Calculated properties

According to r2SCAN, MgPt7Sn2P2 [I4/mmm] has a ΔEf of -0.60 eV per atom.
According to r2SCAN, MgZnGe [P4/nmm] has a plasma frequency of 4.23 eV, a Fermi-surface rms average of vF of 7.44 ×10⁵ m/s, an electrical resistivity times electron MFP of 21.7 ×10⁻¹⁶ Ω m², a smallest intraband plasma frequency of 3.20 eV, a maximum plasma frequency of 4.66 eV and a ρλ product along the best axis of 18.6 ×10⁻¹⁶ Ω m².
According to HSE06, Cs₃Pa₂O₅F₂ [No. 139] has a computed smallest direct band-gap energy Eg,dir of 0.64 eV.
At the r²SCAN+rVV10 shifted to the HSE06 gap level, C₂H₆ClCuSe [No. 14] shows a refractive index at 589 nm for light polarized at 4° to a of 1.86, a n(589 nm) nearly ⊥ ab of 1.87 and an index of refraction for b-polarized light (589 nm) of 1.87.
According to r2SCAN, LaY3Au2 [Pmc21] has a La 5d electron count per atom (filled states) of 2.4, a lanthanum 5d band centre (filled states only, Fermi level at zero) of -1.53 eV, a La 4f electron count per atom (filled states) of 0.1, a lanthanum 4f band centre (filled states only, Fermi level at zero) of -1.55 eV, an Y 4d electron count per atom (filled states) of 2.1 and an yttrium 4d band centre (filled states only, Fermi level at zero) of -1.63 eV.
At the r2SCAN level, Pd₇Pt [No. 225] shows a C11 of 234 GPa, a C12 of 170 GPa and a C44 of 80.5 GPa.
According to r2SCAN, NbCoIrZn [No. 216] has a bare intraband plasma frequency ħω_p of 2.68 eV, a lowest plasmon frequency of 15.77 eV, a total solar absorptance of an opaque surface of 48 %, a visible light transmittance of a 10 nm film of 17 % and an average interband contribution to Im(ε) in the 800–2500 nm range of 25.
According to r2SCAN, NaEuS₂ [No. 166] has a lightness (L*) of 40, an a* coordinate in CIELAB color space of 5, a CIELAB yellow-blue coordinate b* of -5 and a chroma in the CIE L*a*b* colour space of 7.
According to r2SCAN, Ba5Au2Sn [I4/mcm] (remark: metallic, and in good metals electrons carry most of the heat) has a bulk/shear modulus ratio of 2.96, a longitudinal elastic wave velocity (vl) of 2.35 km/s, a sound velocity vT (shear mode) of 1.14 km/s, an average elastic wave velocity vm of 1.28 km/s, a θD of 112 K and a κ_min of 0.22 W/m·K.
According to r2SCAN, HfZrCuSi₄ [No. 63] has a bare intraband plasma frequency ħω_p of 3.42 eV, a lowest bare plasma energy over all polarisations of 2.02 eV, a lowest plasmon frequency of 18.57 eV, a total solar absorptance of an opaque surface of 44 %, a visible light transmittance of a 10 nm film of 19 % and a width of the photon-energy range with hyperbolic dispersion of 0.00 eV.
According to r2SCAN, Sr2CaSbO6 [C2/m] has a mean atoms-in-molecules (AIM) basin volume for Sr of 17.2 Å3, a mean atoms-in-molecules (AIM) basin volume for Ca of 11.0 Å3, a mean atoms-in-molecules (AIM) basin volume for Sb of 8.6 Å3 and a mean atoms-in-molecules (AIM) basin volume for O of 14.9 Å3.
At the HSE06 level, NaAcS₂ [No. 141] shows a computed energy band gap of 3.52 eV.